Crystal; Symmetry; lab value; Theory; Density [g/cm³]; Cohesive energy [eV/atom]
orthorhombic zinc oxide; Pmmn, No. 59; "ZnO (P63mc): cohesive energy 3.78 eV per atom (printed per chemical bond, four bonds per atom pair); ZnO (phase not stated): density 5.68 g/cm³ (single crystal, hexagonal, class 6mm)"; r2SCAN; 6.07; 3.71